Calculations on BaCaCu<sub>2</sub>Ag<sub>2</sub> in P-3m1 with r2SCAN+SOC yield an average DOS within approximately ±0.2 eV of the Fermi level of 0.360 states/eV per atom.
Calculations on VNb<sub>3</sub> in P4/mmm with BLYP yield an average DOS within approximately ±0.2 eV of the Fermi level of 1.822 states/eV per atom and a mean Fermi velocity ⟨v<sub>F</sub>⟩ of 3.806 10⁵ m/s.
With DFT-LDA, we obtain for MgRh2 in Fd-3m an average DOS within approximately ±0.2 eV of the Fermi level of 1.037 states/eV per atom.
Calculations on LuPtP in P-6m2 (keeping the YPtP lattice) with r2SCAN+SOC yield an average DOS within approximately ±0.2 eV of the Fermi level of 0.337 states/eV per atom and a mean Fermi velocity ⟨v<sub>F</sub>⟩ of 6.359 10⁵ m/s.
With BEEF-vdW, we obtain for MnGaGe in P4/nmm (-0.8% uniaxial strain along [100]) an average DOS within approximately ±0.2 eV of the Fermi level of 0.488 states/eV per atom, a degree of spin polarisation around E<sub>F</sub> of 24.16 % and a maximum local spin moment of 2.309 Bohr magnetons. As measured, unstrained MnGaGe (Cu2Sb type, P4/nmm) has an ordered moment of 1.66 μB (for Mn, M(I) site).
With DFT-LDA, we obtain for TiAg<sub>5</sub> in P4/mmm an average DOS within approximately ±0.2 eV of the Fermi level of 0.699 states/eV per atom.
Calculations on TaW<sub>3</sub>B<sub>4</sub> in Pmm2 with GAM yield an average DOS within approximately ±0.2 eV of the Fermi level of 0.335 states/eV per atom.
Calculations on TaNbP2 in Pmm2 (+1.5% biaxial strain in the (010) plane) with r2SCAN+rVV10+SOC yield an average DOS within approximately ±0.2 eV of the Fermi level of 0.100 states/eV per atom, a total energy per atom referenced to zero strain of 7.530 meV/atom and an average in-plane normal stress (+ tensile, − compressive) of 5.033 GPa.
With DFT-LDA, we obtain for Pt<sub>2</sub>CuAu in I4/mmm an average DOS within approximately ±0.2 eV of the Fermi level of 0.887 states/eV per atom and a mean Fermi velocity ⟨v<sub>F</sub>⟩ of 3.746 10⁵ m/s.
With HSE06 hybrid DFT, we obtain for Hf<sub>3</sub>Si<sub>2</sub> in P4/mbm (biaxial ε<sub>∥</sub> = -3%, (110) plane) an average DOS within approximately ±0.2 eV of the Fermi level of 0.513 states/eV per atom, a total energy per atom referenced to zero strain of 31.48 meV/atom and an average in-plane normal stress (+ tensile, − compressive) of -9.474 GPa.
With r2SCAN+rVV10, we obtain for Y<sub>3</sub>C<sub>2</sub> in R-3m an average DOS within approximately ±0.2 eV of the Fermi level of 0.272 states/eV per atom.
Calculations on Ru2PtNi in Cmmm (+0.8% biaxial strain in the (100) plane) with HSE06 hybrid DFT yield an average DOS within approximately ±0.2 eV of the Fermi level of 0.898 states/eV per atom, a mean Fermi velocity ⟨v<sub>F</sub>⟩ of 5.467 10⁵ m/s, a total energy per atom referenced to zero strain of 2.667 meV/atom and an average in-plane normal stress (+ tensile, − compressive) of 3.695 GPa.